Chlorine in an interstitial position (Cl_{i}) in BeAl2O4 (Fd-3m, #227) was studied in the study of a defect (r2SCAN+rVV10, against HSE06's band edges), where its defect's formation energy in mid-gap, under the growth that favours it equals 9.79 eV and its mid-gap cost of interstitial Cl from its element equals 8.59 eV.

Sb on S's site in In2Ga4S9 (P-4n2) was studied in the study of a defect (r2SCAN+rVV10, against HSE06's band edges), where its defect's formation energy in mid-gap, under the growth that favours it equals 0.42 eV.

Hydrogen in an interstitial position (H_{i}) in o-MgB12C2 was studied in the study of a defect (r2SCAN+rVV10, against HSE06's band edges), where its defect's formation energy in mid-gap, under the growth that favours it equals 2.41 eV and its formation energy of interstitial H⁺ at the valence-band top equals 0.94 eV.

Cd on Ga's site in Ga2SiSe (I-42d) was studied in the study of a defect (r2SCAN, against HSE06's band edges), where its defect's formation energy in mid-gap, under the growth that favours it equals 0.89 eV.

Hydrogen in an interstitial position (H_{i}) in Ag2CdSnSeS3 (Cm, #8) was studied in the study of a defect (r2SCAN+rVV10, against HSE06's band edges), where its defect's formation energy in mid-gap, under the growth that favours it equals 1.02 eV.

Within the study of a defect (r2SCAN, against HSE06's band edges), P on S's site in LuAuS2 (R-3m) is found to have a defect's formation energy in mid-gap, under the growth that favours it of 2.18 eV.

Within the study of a defect (r2SCAN, against HSE06's band edges, with one trapped carrier's self-interaction removed), Li on Be's site in MgBeTe2 (I-42d) is found to have a defect's formation energy in mid-gap, under the growth that favours it of -0.02 eV.

Hydrogen in an interstitial position (H_{i}) in B7AsP6 (P3m1, #156) was studied in the study of a defect (r2SCAN, against HSE06's band edges), where its defect's formation energy in mid-gap, under the growth that favours it equals 3.05 eV.

Within the study of a defect (r2SCAN, against HSE06's band edges, with one trapped carrier's self-interaction removed), calcium incorporated on the thulium sublattice (CaTm) in TmCuO2 (P63/mmc, #194) is found to have a defect's formation energy in mid-gap, under the growth that favours it of -0.74 eV.

Within the study of a defect (r2SCAN+rVV10, against HSE06's band edges), nitrogen incorporated on the oxygen sublattice (NO) in (COS)(CO2)8 (Cm, #8) is found to have a defect's formation energy in mid-gap, under the growth that favours it of 3.00 eV.

Within the study of a defect (r2SCAN, against HSE06's band edges, with one trapped carrier's self-interaction removed), sodium in an interstitial position (Na_{i}) in HoOF (Pnma, #62) is found to have a defect's formation energy in mid-gap, under the growth that favours it of 2.83 eV and a mid-gap cost of interstitial Na from its element of 2.83 eV.

Within the study of a defect (r2SCAN, against HSE06's band edges), interstitial H in Cu2SiSeS2 (Cmc21) is found to have a defect's formation energy in mid-gap, under the growth that favours it of 1.48 eV.

Selenium incorporated on the bromine sublattice (SeBr) in β-HfNBr was studied in the study of a defect (r2SCAN+rVV10, against HSE06's band edges, with one trapped carrier's self-interaction removed), where its defect's formation energy in mid-gap, under the growth that favours it equals 0.82 eV.

Interstitial H in WN2 (P6422) was studied in the study of a defect (r2SCAN, against HSE06's band edges), where its defect's formation energy in mid-gap, under the growth that favours it equals -0.45 eV.

Within the study of a defect (r2SCAN, against HSE06's band edges, with one trapped carrier's self-interaction removed), hydrogen in an interstitial position (H_{i}) in Ga2Ti2O7 (C2/c, #15) is found to have a defect's formation energy in mid-gap, under the growth that favours it of -0.06 eV.

Arsenic incorporated on the selenium sublattice (AsSe) in SrCuMgGaSe4 (I-4, #82) was studied in the study of a defect (r2SCAN, against HSE06's band edges), where its defect's formation energy in mid-gap, under the growth that favours it equals 1.03 eV.

Within the study of a defect (r2SCAN, against HSE06's band edges, with one trapped carrier's self-interaction removed), hydrogen in an interstitial position (H_{i}) in SrTi3O7 (Cm, #8) is found to have a defect's formation energy in mid-gap, under the growth that favours it of -0.61 eV.

Lithium incorporated on the magnesium sublattice (LiMg) in Mg3TeSe2 (Cc, #9) was studied in the study of a defect (r2SCAN+rVV10, against HSE06's band edges, with one trapped carrier's self-interaction removed), where its defect's formation energy in mid-gap, under the growth that favours it equals 0.49 eV.

Within the study of a defect (r2SCAN, against HSE06's band edges, with one trapped carrier's self-interaction removed), calcium incorporated on the aluminum sublattice (CaAl) in InAlP2 (I-42d, #122) is found to have a defect's formation energy in mid-gap, under the growth that favours it of 2.02 eV.

Within the study of a defect (r2SCAN, against HSE06's band edges, with one trapped carrier's self-interaction removed), silicon incorporated on the phosphorus sublattice (SiP) in GaAl3P4 (P3m1, #156) is found to have a defect's formation energy in mid-gap, under the growth that favours it of 1.21 eV.

Within the study of a defect (r2SCAN+rVV10, against HSE06's band edges), a missing oxygen atom (VO) in Tb2Ge2O7 (Fd-3m, #227) is found to have a defect's formation energy in mid-gap, under the growth that favours it of 0.76 eV.

Within the study of a defect (r2SCAN+rVV10, against HSE06's band edges), hydrogen in an interstitial position (H_{i}) in W2SiSe6 (Aem2, #39) is found to have a defect's formation energy in mid-gap, under the growth that favours it of 1.67 eV.

Hydrogen in an interstitial position (H_{i}) in PbTiI6 (P-3m1, #164) was studied in the study of a defect (r2SCAN+rVV10, against HSE06's band edges), where its defect's formation energy in mid-gap, under the growth that favours it equals 1.90 eV and its formation energy of interstitial H⁺ at the valence-band top equals 0.66 eV.

Beryllium incorporated on the aluminum sublattice (BeAl) in Ba3Al4O9 (P6322, #182) was studied in the study of a defect (r2SCAN, against HSE06's band edges, with one trapped carrier's self-interaction removed), where its defect's formation energy in mid-gap, under the growth that favours it equals 0.38 eV.